formula  symmetry  system  method  mean outward shift of the defect site's first shell of neighbours [Å]  largest shift of a host atom [Å]
Cd5Zn2S7  Cm  neutral V_Cd (site 3 of 5), supercell of 28 atoms  r2SCAN  -0.155  0.196
ScIn3GaN5  R3m  neutral V_In (site 2 of 3), supercell of 30 atoms  r2SCAN  0.148  0.216
Ti2Pt2Se5Te3  P3m1  neutral V_Se (site 1 of 5), supercell of 36 atoms  rVV10  0.365  0.416
Ba2Ag3ZnAl4  P-4m2  neutral Zn_Al (site 2 of 3), supercell of 40 atoms  r2SCAN  0.024  0.059